DFT results

## Sn2Pt3S2Se8 (P3m1), P at the S position (P_S) (next to 3 Pt), 1-in-6 replacement
DFT-r2SCAN results
electronic density of states near the Fermi level (within about 0.4 eV): 0.125 states/eV per atom

## CoPdSi (P4/nmm), Ga substituting for Si, 1 in 8
DFT-r2SCAN results
electronic density of states near the Fermi level (within about 0.4 eV): 0.518 states/eV per atom
maximum local spin moment: 1.379 μB